Computed values

Within DFT-r2SCAN, Sr4O(SeO3)Se2 (Pm) (remark: signs depend on the cell's orientation) is found to have an ionic Pockels tensor component r42^ion of -1.27 pm/V, an ionic Pockels tensor component r11^ion of -1.83 pm/V, an ionic Pockels tensor component r23^ion of 0.00 pm/V, an ionic Pockels tensor component r13^ion of 0.46 pm/V, an ionic Pockels tensor component r33^ion of 0.25 pm/V and an ionic Pockels tensor component r51^ion of -0.50 pm/V. Within DFT-r2SCAN, HfNiGe (hafnium nickel germanide) (F-43m) (remark: signs depend on the cell's orientation) is found to have an ionic Pockels tensor component r41^ion of -0.53 pm/V. Within DFT-r2SCAN, BaSr2MoN4 (barium strontium molybdenum nitride) (Pmn21) (remark: signs depend on the cell's orientation) is found to have an ionic Pockels tensor component r33^ion of 4.38 pm/V, an ionic Pockels tensor component r23^ion of -1.12 pm/V, an ionic Pockels tensor component r13^ion of -0.76 pm/V, an ionic Pockels tensor component r51^ion of -0.66 pm/V and an ionic Pockels tensor component r42^ion of -0.39 pm/V. LaScMoO6 (lanthanum scandium molybdenum oxide) (P312) was studied in DFT-r2SCAN (remark: signs depend on the cell's orientation), where its ionic Pockels tensor component r22^ion equals 3.12 pm/V and its ionic Pockels tensor component r41^ion equals -1.38 pm/V. Ca2WO5 (calcium tungsten oxide) (C2) was studied in DFT-r2SCAN (remark: signs depend on the cell's orientation), where its ionic Pockels tensor component r22^ion equals 3.04 pm/V, its ionic Pockels tensor component r61^ion equals 1.56 pm/V, its ionic Pockels tensor component r32^ion equals 0.76 pm/V, its ionic Pockels tensor component r43^ion equals 0.49 pm/V, its ionic Pockels tensor component r12^ion equals 0.12 pm/V and its ionic Pockels tensor component r52^ion equals -0.19 pm/V. GaAl2N3 (gallium aluminum nitride) (Cc) was studied in DFT-r2SCAN (remark: signs depend on the cell's orientation), where its ionic Pockels tensor component r33^ion equals -0.83 pm/V, its ionic Pockels tensor component r11^ion equals 0.63 pm/V, its ionic Pockels tensor component r62^ion equals -0.61 pm/V, its ionic Pockels tensor component r21^ion equals -0.61 pm/V, its ionic Pockels tensor component r13^ion equals 0.45 pm/V and its ionic Pockels tensor component r23^ion equals 0.44 pm/V. SrTaAsO6 (P312) was studied in DFT-r2SCAN (remark: signs depend on the cell's orientation), where its ionic Pockels tensor component r22^ion equals -3.50 pm/V and its ionic Pockels tensor component r41^ion equals -0.43 pm/V. Ag2CdZn3Ga2S8 (P1) was studied in DFT-r2SCAN (remark: signs depend on the cell's orientation), where its ionic Pockels tensor component r11^ion equals -0.94 pm/V, its ionic Pockels tensor component r31^ion equals 0.66 pm/V, its ionic Pockels tensor component r21^ion equals 0.58 pm/V, its ionic Pockels tensor component r62^ion equals 0.56 pm/V, its ionic Pockels tensor component r53^ion equals 0.52 pm/V and its ionic Pockels tensor component r23^ion equals 0.02 pm/V. Within r2SCAN and r2SCAN+U, SrYCoO4 (strontium yttrium cobalt oxide) (I4mm) (remark: signs depend on the cell's orientation) is found to have an ionic Pockels tensor component r13^ion of 4.70 pm/V, an ionic Pockels tensor component r51^ion of 1.91 pm/V and an ionic Pockels tensor component r33^ion of -0.86 pm/V. PbZr3O8 (lead zirconium oxide) (I-42m) was studied in DFT-r2SCAN (remark: signs depend on the cell's orientation), where its ionic Pockels tensor component r41^ion equals 3.37 pm/V and its ionic Pockels tensor component r63^ion equals 1.77 pm/V. Within DFT-r2SCAN, MgSiAsP (I212121) (remark: signs depend on the cell's orientation) is found to have an ionic Pockels tensor component r63^ion of -0.40 pm/V, an ionic Pockels tensor component r41^ion of -0.31 pm/V and an ionic Pockels tensor component r52^ion of -0.38 pm/V. Within DFT-r2SCAN, Rb4CdV5O15Cl (P4) (remark: signs depend on the cell's orientation) is found to have an ionic Pockels tensor component r51^ion of -2.10 pm/V, an ionic Pockels tensor component r13^ion of -1.30 pm/V, an ionic Pockels tensor component r33^ion of -0.97 pm/V and an ionic Pockels tensor component r41^ion of -0.49 pm/V.